First-principles data

## a-Al2O3 with F coverage of 7.2 nm⁻², P atom (bonded to 3 H, and to Al of the surface) of intact adsorbed PH3, coverage 0.90 per nm²
r2SCAN ΔSCF on r2SCAN+rVV10 geometries results
remark: not checked against measurements; one small patch, and a learned potential made the glass; the surface is metastable, as it has a lower form
P 2p3/2 binding energy shift relative to P bonded to 3 H in gas-phase PH3: 1.37 eV
P 2p3/2 XPS shift due to initial-state effects, relative to P with 3 bonded H neighbors in PH3 vapor: 2.44 eV
screening contribution to the P 2p3/2 binding energy shift with respect to P bound to 3 H atoms in gaseous PH3: -1.07 eV

## clean Ru(0001), P atom (bonded to 3 H, and to Ru of the surface) of intact adsorbed PH3, coverage 0.99 per nm²
r2SCAN ΔSCF on r2SCAN+rVV10 geometries results
remark: not checked against measurements; at best metastable, as a reacted form is lower
P 2p3/2 BE shift from P with 3 bonded H neighbors in PH3 vapor (WF of the adsorbate-free surface added): -1.34 eV
initial-state P 2p3/2 CLS vs P bonded to 3 H in PH3(g), after adding Φ of the adsorbate-free surface: 1.89 eV
relaxation contribution to the P 2p3/2 chemical shift relative to P bonded to 3 H in the free PH3 molecule, after addition of the adsorbate-free substrate's work function: -3.23 eV

## non-crystalline HfO2 carrying 6.7 OH per nm² of surface, P atom (bonded to 3 H, and to Hf of the surface) of intact adsorbed PH3, coverage 0.84 per nm²
PBEsol ΔSCF on r2SCAN+rVV10 geometries results
remark: not checked against measurements; one small patch, and a learned potential made the glass
P 2p3/2 binding energy shift relative to P bonded to 3 H in gas-phase PH3: -1.17 eV

## clean Cu(111), P atom (in Cl2OP; bonded to O and 2 Cl, and to Cu of the surface) of reacted POCl3 (split into Cl2OP (on Cu) and Cl (on Cu)), coverage 1.14 per nm²
RPBE ΔSCF on r2SCAN+rVV10 geometries results
remark: not checked against measurements; other products may be lower
ΔBE(P 2p3/2) vs. P bonded to O and 3 Cl in POCl3(g) (adsorbate-free surface work function added): -4.34 eV

## O-covered Ir(111) (0.25 ML, fcc sites, 2×2), P atom (in HP; bonded to H, and to O and 2 Ir of the surface) of reacted PH3 (split into HP (on Ir and O), OH (with O from the slab, with no bond to the surface) and H (on Ir)), coverage 0.98 per nm²
RPBE ΔSCF on r2SCAN+rVV10 geometries results
remark: not checked against measurements; other products may be lower
P 2p3/2 BE shift from P with 3 bonded H neighbors in PH3 vapor (WF of the adsorbate-free surface added): -0.83 eV